DFT results

## MgInSnSb in P4mm, in the MgInSnBi lattice
WC results
remark: doubtful
density of states within about 0.2 eV of the Fermi level: 0.412 states/eV per atom

## Ga2Sb2STe5, two-dimensional structure
DFT-LDA results
remark: doubtful
work function: 4.79 eV

## Sr4In3Al in Pmm2
DFT (PBEsol) results
density of states within about 0.2 eV of the Fermi level: 0.569 states/eV per atom

## Hf2Ir2Co2InGa in P-4m2, P-4m2-type order, 33% pairs of dissimilar atoms
PBEsol+DMFT results
largest lasting moment of a d shell in the paramagnet: 0.545 μB
largest instantaneous moment of a d shell: 1.474 μB
mass enhancement of the quasiparticles: 1.740